First-principles data

Al3N2As (space group No. 186), zinc replacing aluminum (next to 4 N), 1 out of 24; r²SCAN+SOC (remark: doubtful: it includes the strain energy of another functional's geometry); substitution energy: 0.64 eV
YAsO (space group No. 44), (100) facet, 3.9 Å thick film; HSE (remark: doubtful: it includes the strain energy of another functional's geometry); surface energy: 0.65 J/m2